Computed values

crystal  system  method  remark  Bader charge of Ti (with the core hole, counting its charge) [e]
clean (101) face of TiO2 in the anatase structure  surface Ti atom (bonded to 5 O, and to N of the adsorbate; 0.6 Å below the adsorbate-free surface's top heavy atom) beside intact adsorbed SiMe3(NMe2), coverage = 0.86/nm2  r2SCAN on r2SCAN+rVV10 geometries  less sure, as electrons probably drifted into a level that the hole pulls down  2.07